| Compound | Space group | System | Theory | Remark | Result |
|---|---|---|---|---|---|
| SnHfS4 | P3m1 | La_Hf defect (site 1 of 2), 1/6 substitution | rVV10 | doubtful | net spin magnetic moment per cell 0.375 Bohr magnetons; max. atomic spin moment ms 0.089 Bohr magnetons |
| AuRbCsP | Ama2 | - | r²SCAN+D4 | - | theoretical electronic band gap 1.18 eV |
| ordered ZnSe0.25Te0.75 | P-43m | Te_i^0 defect, supercell of 32 atoms | RS-DDH | - | theoretical maximum gap around the Fermi energy 1.927 eV; theoretical E_gap (HOMO-LUMO) 1.927 eV |
| Heusler SnPd2Tm(110) | - | film 4.7 angstroms in thickness | DFT (r2SCAN) | doubtful: the cell isn't fully relaxed | work function Φ 3.12 eV |
| Zr4SeS3 | C2 | - | DFT (r2SCAN) | doubtful: the gap is so narrow that the bands may be crossed or inverted | theoretical electronic band gap 0.04 eV |
| CuLa4O7 | C2/m | Ba_La defect (8-fold site), 1/12 substitution | DFT (r2SCAN) | - | DOS within ~0.4 eV of EF 0.056 states/eV per atom |
| Sr3Mg4Au4 | Immm | Pt substituting for Au (9-fold site), 1 in 12 | DFT-LDA | - | DOS within ~0.4 eV of EF 0.467 states/eV per atom |
| YRuZn2 | I4/mmm | neutral Ru vacancy, 32-atom cell, from the pure elements | r²SCAN+rVV10 | - | defect formation energy 1.24 eV |